First-principles data

## AlCu2GaY (I4mm)
r²SCAN results
enthalpy of formation: -0.44 eV atom⁻¹

## Fe7Ni (Pmmm), (001)-plane biaxial strain: -2.25%
GGA-PBEsol results
density of states within about 0.2 eV of the Fermi energy: 1.183 states/eV per atom
spin polarisation in the vicinity of the Fermi level: -7.76 %
maximum spin magnetic moment on a single atom: 2.495 μ_B
E(ε) − E(0): 14.36 meV/atom
direction-averaged in-plane stress σip (positive for tension): -9.777 GPa

## C5H4N2O2 (P21/m), at 3 GPa
HISS results
calculated minimum vertical band gap: 4.819 eV
hole effective mass mh* harmonically averaged over directions: 6.214 m_e

## Cu2Se3Si (Cc), (010)-plane biaxial strain: -0.8%
N12-SX results
calculated E_gap: 1.52 eV